Calculated properties

Q: What does r²SCAN + SOC give for Ni7Pt2Cu [P-1]?
A: The MAE/V is 5.62 MJ/m³, the magnetic anisotropy energy (MAE) is 0.59 meV per magnetic atom, the anisotropy field B$_a$ is 24 T, the hardness parameter κ is 4.52 and the theoretical maximum energy product is 69 kJ/m³.

Task: estimate the r2SCAN meta-GGA result for GaLa$_5$Ge$_2$ [I4/mcm, no. 140].
Answer: energy above hull (E$_{hull}$) 38 meV atom⁻¹, E$_{coh}$ per atom 4.50 eV atom⁻¹, electronic density of states at the Fermi level N(E$_F$) 0.74 per eV per atom, unenhanced Sommerfeld coefficient γ 14.00 mJ/(mol K²) and ρ 6.42 g/cm3